Calculated properties

formula & symmetry & case & functional & remark & result \\
\hline
Nb3Mo3AgAl & R3 & neutral Ag vacancy, 32-atom cell & r2SCAN+D3(BJ) & - & D(E) averaged from about 0.4 eV below to about 0.4 eV above E$_F$ 0.932 states/eV per atom \\
Pd$_7$InSb$_2$ & I4/mmm & neutral V$_{Sb}$, simulation box of 30 atoms & optB88-vdW & - & D(E) averaged from about 0.4 eV below to about 0.4 eV above E$_F$ 0.413 states/eV per atom \\
Ca$_2$NbPt$_3$Ge$_4$ & P-4m2 & - & HLE17 & - & D(E) averaged from about 0.4 eV below to about 0.4 eV above E$_F$ 0.490 states/eV per atom \\
BaPtSnGe2 & I4mm & Ag substituting for Pt, 1 in 5 & r2SCAN+SOC & - & D(E) averaged from about 0.4 eV below to about 0.4 eV above E$_F$ 0.337 states/eV per atom \\
BaYCu$_2$Ge$_2$ & P-3m1 & - & optB88-vdW & - & D(E) averaged from about 0.4 eV below to about 0.4 eV above E$_F$ 0.448 states/eV per atom \\
Zr6NbMoC8 & C2/m & neutral Zr vacancy (site 2 of 3), 48-atom cell & HSE03 & - & D(E) averaged from about 0.4 eV below to about 0.4 eV above E$_F$ 0.248 states/eV per atom \\
ordered Sr$_{0.5}$Ca$_{0.5}$Si$_2$ & P-3m1 & Cd$_{Ca}$, on 1 of 4 sublattice sites & LAK & - & D(E) averaged from about 0.4 eV below to about 0.4 eV above E$_F$ 0.176 states/eV per atom \\
LaPd$_4$P$_2$ & P4$_2$/mnm & neutral P$_{Pd}$, simulation box of 28 atoms & HSE06 & - & D(E) averaged from about 0.4 eV below to about 0.4 eV above E$_F$ 0.370 states/eV per atom \\
LaY$_2$Fe$_9$ & R-3m & neutral V$_{Y}$, simulation box of 36 atoms & PBEsol & - & D(E) averaged from about 0.4 eV below to about 0.4 eV above E$_F$ 1.155 states/eV per atom; degree of spin polarisation around E$_F$ -24.48 %; net spin magnetic moment per cell 48.74 Bohr magnetons; maximum local spin moment 2.257 Bohr magnetons \\
PdGa$_5$ & I4/mcm & - & PBEsol & doubtful & D(E) averaged from about 0.4 eV below to about 0.4 eV above E$_F$ 0.248 states/eV per atom \\
ScTa5Nb3 & Imm2 & - & PBEsol & - & D(E) averaged from about 0.4 eV below to about 0.4 eV above E$_F$ 1.351 states/eV per atom; ΔH$_{mix}$ relative to ScNb$_8$ (I4/mmm) and ScTa$_8$ (I4/mmm) -6.415 meV/atom \\
Pd3ZnIn2 & P4/mmm & - & HSE06 & - & D(E) averaged from about 0.4 eV below to about 0.4 eV above E$_F$ 0.297 states/eV per atom \\
MnAl$_{12}$ & Im-3 & Sn$_{Al}$, on 1 of 24 sublattice sites & r2SCAN+rVV10 & - & D(E) averaged from about 0.4 eV below to about 0.4 eV above E$_F$ 0.283 states/eV per atom \\
Nb2TiC3 & C2/m & O substituting for C (site 1 of 2), 1 in 18 & HSE06 & - & D(E) averaged from about 0.4 eV below to about 0.4 eV above E$_F$ 0.238 states/eV per atom \\
ScCu$_9$In$_2$ & C2/m & neutral H$_{i}$, simulation box of 36 atoms & r2SCAN+rVV10+SOC & - & D(E) averaged from about 0.4 eV below to about 0.4 eV above E$_F$ 0.426 states/eV per atom \\
pyrite-type PdSe$_2$ & - & O$_{Se}$, on 1 of 16 sublattice sites & r²SCAN & - & D(E) averaged from about 0.4 eV below to about 0.4 eV above E$_F$ 0.551 states/eV per atom \\
Sc$_3$CoRh$_2$Pt$_6$ & C2/m & - & HSE06 & - & D(E) averaged from about 0.4 eV below to about 0.4 eV above E$_F$ 0.422 states/eV per atom; degree of spin polarisation around E$_F$ 4.62 %; maximum local spin moment 2.502 Bohr magnetons \\
CoAl3 & Cmcm & neutral Al vacancy (12-fold site), 24-atom cell & LDA & - & D(E) averaged from about 0.4 eV below to about 0.4 eV above E$_F$ 0.439 states/eV per atom; net spin magnetic moment per cell 0.000 Bohr magnetons; maximum local spin moment 0.000 Bohr magnetons \\
Nb$_2$MoZn & P4/mmm & Ti$_{Nb}$, on 1 of 16 sublattice sites & PBEsol & - & D(E) averaged from about 0.4 eV below to about 0.4 eV above E$_F$ 0.570 states/eV per atom \\
YNiZn$_{11}$ & P-1 & - & HSE06 & - & D(E) averaged from about 0.4 eV below to about 0.4 eV above E$_F$ 0.296 states/eV per atom \\
Fe3Co3PdNi9 & Pm & Pt substituting for Co (next to 1 Co, 2 Fe, 7 Ni and 2 Pd), 1 in 6 & PBEsol & - & D(E) averaged from about 0.4 eV below to about 0.4 eV above E$_F$ 1.063 states/eV per atom; degree of spin polarisation around E$_F$ -53.33 %; net spin magnetic moment per cell 36.76 Bohr magnetons; maximum local spin moment 2.804 Bohr magnetons \\
AgCu$_2$MnSe$_4$ & I-42m & - & SOGGA & - & D(E) averaged from about 0.4 eV below to about 0.4 eV above E$_F$ 0.519 states/eV per atom; degree of spin polarisation around E$_F$ 45.49 %; maximum local spin moment 2.661 Bohr magnetons \\
Au12In3Bi & Amm2 & neutral In vacancy (site 2 of 2), 32-atom cell & PBEsol & - & D(E) averaged from about 0.4 eV below to about 0.4 eV above E$_F$ 0.298 states/eV per atom \\
WPt$_9$In$_2$ & P4/mmm & - & r2SCAN+SOC & - & D(E) averaged from about 0.4 eV below to about 0.4 eV above E$_F$ 0.482 states/eV per atom \\
V$_6$Al$_2$C & Immm & - & HISS & - & D(E) averaged from about 0.4 eV below to about 0.4 eV above E$_F$ 0.319 states/eV per atom \\
AgAu$_5$ & P-1 & - & PBEsol & - & D(E) averaged from about 0.4 eV below to about 0.4 eV above E$_F$ 0.273 states/eV per atom \\
CaRuCoSi$_2$ & I-4m2 & neutral V$_{Ca}$, simulation box of 25 atoms & HSE06 & - & D(E) averaged from about 0.4 eV below to about 0.4 eV above E$_F$ 0.349 states/eV per atom \\
YB$_6$ & Pm-3m & - & AM05 & - & D(E) averaged from about 0.4 eV below to about 0.4 eV above E$_F$ 0.121 states/eV per atom \\
Y2PtZn3 & Pmm2 & neutral Zn vacancy (next to 3 Zn), 24-atom cell & r²SCAN & - & D(E) averaged from about 0.4 eV below to about 0.4 eV above E$_F$ 0.630 states/eV per atom \\
Ti3NbGe8 & C222 & Zr substituting for Ti (site 2 of 2), 1 in 6 & r2SCAN+SOC & - & D(E) averaged from about 0.4 eV below to about 0.4 eV above E$_F$ 0.307 states/eV per atom \\
luzonite (Cu$_3$AsS$_4$) & - & - & LDA & - & D(E) averaged from about 0.4 eV below to about 0.4 eV above E$_F$ 0.245 states/eV per atom \\
Mg$_8$LaAg$_4$ & I4/mmm & neutral V$_{Mg}$ (14-fold site), simulation box of 52 atoms & PBEsol & - & D(E) averaged from about 0.4 eV below to about 0.4 eV above E$_F$ 0.525 states/eV per atom \\